We ran DD-RSH-CAM, as a correction to r2SCAN+rVV10 on the (001) surface of NaLi2TlP2O7 in C2221 (remark: about 0.5 eV more on a face of like energy) and found that its E_vac − E_VBM (DD-RSH-CAM) is 7.22 eV and its electron affinity (EA) from the DD-RSH-CAM hybrid functional is -0.45 eV. When monoclinic SrCa(O₂)₂ (100) in C2 is calculated with DD-RSH-CAM, as a correction to r2SCAN, the E_vac − E_VBM (DD-RSH-CAM) is 7.20 eV and the electron affinity (EA) from the DD-RSH-CAM hybrid functional is -0.53 eV.